## PtAl3Cu2Ti4 (Amm2, #38)
r2SCAN results
remark: doubtful: it includes the strain energy of another functional's geometry
mixing enthalpy with respect to I4mm Ti2CuAl2 and I4mm Ti2CuPt2: -46.14 meV/atom